the aqueous cleavage of the Al-P bond of AlCl2(H2O)-PH2 (a cluster model of AlP) by H3PO4, 3 further explicit waters, etchant at 1 mol/L, a path on which the metal first binds the new group by ωB97M-V/SMD//B3LYP-D4 (remark: this method missed its lab check; the change with temperature is unreliable; the vibrations don't confirm a saddle; the metal has fewer neighbors than in many solids, so may react far more easily than its film; the metal may hold too few waters; ωB97M-V's barriers on metals are below measured ones) => Δ‡G at 80 °C (greatest increase from the reactants or any preceding local minimum) 44.6 kJ/mol, log₁₀(k_TST/s⁻¹) per bond (80 °C, [etchant] = 1 M) 6.3, Δ‡G at 160 °C (greatest increase from the reactants or any preceding local minimum) 45.8 kJ/mol, log₁₀(k_TST/s⁻¹) per bond (160 °C, [etchant] = 1 M) 7.4
Ir3 Ta1 (Pm-3m), decohesion between adjacent (111) planes, L1₂ structure, cleaved between planes 2.25 Å apart, both faces terminated by mixed Ir–Ta layers by r2SCAN => normal traction Tn at rigid opening δ = 0.15 Å 26.7 GPa, normal traction Tn at rigid opening δ = 0.3 Å 39.9 GPa, normal traction Tn at rigid opening δ = 0.45 Å 44.6 GPa, normal traction Tn at rigid opening δ = 0.51 Å 44.9 GPa, normal traction Tn at rigid opening δ = 0.6 Å 44.2 GPa, normal traction Tn at rigid opening δ = 0.8 Å 39.4 GPa
diamond (C), substitutional Be impurity adjacent to a substitutional Mg impurity, charge -1, spin 1/2, about Cs symmetry, nucleus: C with 4 C at 1.49 to 1.55 Å, 1.49 Å from the atom with the most spin by r²SCAN on HSE06 geometries => spin density integrated over the atom's Voronoi cell -0.005 electrons
Rh (Fm-3m), foreign Sn atom on the (111) crystal face, Sn dopant occupying a step-edge Rh lattice site, one dopant per 8.0 Å step length, non-reconstructed (332) vicinal slab, 12.3 Å terraces, close-packed B-step with a triangular microfacet by PBEsol (remark: converged only to about 0.04 eV) => work function change relative to the clean surface 0.01 eV
c-BN, W in an interstitial position, defect conc. 1E20/cm³, charge 0 by PBEsol (partly with r²SCAN force constants) + T-matrix and Boltzmann transport (remark: the same calculation in r2SCAN missed its lab check; from a small supercell, whose images affect the defect strongly) => κL reduction at room temperature 83 %, increase in thermal resistivity at room temperature 5.5 m K/kW
MoF5 on the Si-terminated tetragonal MoSi2(112) surface at an initial I coverage of 5.6 atoms/nm², simulation cell of 1.24 nm² in the surface plane by rev-vdW-DF2 (remark: this method missed its lab check on clean surfaces; the surface itself rearranges; the layer rearranges into a higher form than its reference, and a lower one may exist; the search may have missed a lower arrangement of the layer) => adsorbate binding energy (negative = attractive) -0.98 eV
In–P bond cleavage in In(OH)2(H2O)-PH2 (a cluster model of InP) by HBr in aqueous solution, 3 additional explicit water molecules, 1 M preassociated etchant, incoming ligand binds to the metal first by ωB97M-V/SMD//B3LYP-D4 (remark: this method missed its lab check; the change with temperature is unreliable; the metal has fewer neighbors than in many solids, so may react far more easily than its film; the metal may hold too few waters; ωB97M-V's barriers on metals are below measured ones) => Δ‡G at 80 °C (greatest increase from the reactants or any preceding local minimum) 97.2 kJ/mol, log10 of the Eyring rate constant per bond (s⁻¹) at 80 °C and 1 M preassociated etchant -1.5
HfO2 (Pca21), La on Hf's site next to N on O's site, in its lowest form at each charge by r2SCAN (remark: not checked against measurements) => relaxation volume ΔV_rel of the +1 charge state, Fermi energy at the valence band edge 15.8 Å3, relaxation volume in charge state +1 with the Fermi level at the conduction band minimum 17.5 Å3
HfSiO4 (I41/amd), La on Hf's site next to Si on Hf's site, charge -2, C1 symmetry by PBEsol at r²SCAN's lattice => ⟨d(Si–O)⟩ over 3 O neighbors of the defect Si 1.773 Å
gas-phase formation of MoO(CH3O)3Cl and HCl from MoO(CH3O)2Cl2 and CH3OH by protonolysis by ωB97M-V//ωB97X-D3(BJ) (remark: this method missed its lab check on transition metals' reaction enthalpies) => ΔrH(298 K) 15.2 kJ/mol, free enthalpy of reaction ΔrG at 100 °C and 1 bar 18.5 kJ/mol, free enthalpy of reaction ΔrG at 200 °C and 1 bar 19.8 kJ/mol, free enthalpy of reaction ΔrG at 300 °C and 1 bar 20.9 kJ/mol, free enthalpy of reaction ΔrG at 400 °C and 1 bar 22.0 kJ/mol
Al1 Mo3 (Pm-3n), B(i) migration, exposed to B2H6 and H2 at 1 bar each, extrapolated from infinite dilution, ignoring compound formation by r²SCAN + harmonic transition-state theory (remark: not checked against measurements) => log₁₀ of the permeability Φ (atoms m⁻¹ s⁻¹) at 100 °C -12.6, log₁₀ of the permeability Φ (atoms m⁻¹ s⁻¹) at 400 °C 5.4, log₁₀ of the permeability Φ (atoms m⁻¹ s⁻¹) at 800 °C 13.8
pristine Mo(110), band of the symmetric C-H stretch of CH2 bonded to C and three Mo (one mode per cell) at the reacting site before the step Et* + H* → C2H6 (earlier: C2H6 dissociates at a bond to H), lateral cell size 1.1 nm² by r²SCAN+rVV10 => average bond length for the stretching mode 1.126 Å, Cartesian interatomic force constant along the bond 22.3 eV/Å²